DFT results

[LC-ωPBE-D3(BJ)/SMD//B3LYP-D4 with no outer waters] aqueous conversion of [Co(C2H4NO2)(H2O)4]²⁺ (octahedral, singlet, ligand bound by 1 amine N and 1 carboxyl O) to [Co(C2H4NO2)(H2O)5]²⁺ (octahedral, quintet, ligand bound by 1 carboxyl O), balanced by liquid water; ligand, in any protonation state: glycinate (remark: not checked against measurements): standard Gibbs energy change at 25 °C = 64.0 kJ mol⁻¹